First-principles data

* hexagonal As2Ba3Ca3P4 in P-62m, No. 189, gallium at the arsenic position, 1 in 6: DFT-HSE06 lattice parameter a 8.076 angstrom, cell parameter along the c axis 6.308 angstrom, mean nearest-neighbor distance d_NN of the dopant site 2.605 angstrom, relative change in mean atomic volume 0.596 %
* tetragonal Nb2O6Ta(001) surface in P4_2/mnm, No. 136, 8.7 Å film: DFT-r2SCAN E_vac − E_F 3.20 eV
* monoclinic C6Hf2Nb3Ti(100) surface in C2/m, No. 12, 9.5 Å film: DFT-HSE06 (remark: doubtful) density of states within about 0.2 eV of the Fermi energy 0.355 states/eV per atom
* TiPt9Pd2 in P4/mmm, Ni substituting for Pd, 1 in 4: DFT-PBEsol substitution energy E_sub 0.04 eV
* Ca2Mg10Al3Ga in C2: DFT-PBEsol formation energy from the elements -0.07 eV/atom
* Zr2Ti2CrN5 in I4/mmm, neutral N vacancy (next to 1 Cr, 1 Ti and 4 Zr), 50-atom cell: r2SCAN+rVV10 density of states within about 0.4 eV of the Fermi energy 0.366 states/eV per atom, spin polarization around the Fermi energy 5.41 %, total spin moment m_s of the cell 14.73 Bohr magnetons, maximum site-projected spin moment 2.819 Bohr magnetons
* tetragonal AuRuTa in I4mm, No. 107, gallium at the gold position, 1 in 9: TPSS (remark: doubtful: it includes the strain energy of another functional's geometry) substitution energy E_sub -0.74 eV
* monoclinic In2S2Se in C2/c, No. 15, mercury at the indium position, 1 in 12: DFT-r2SCAN substitution energy E_sub 2.51 eV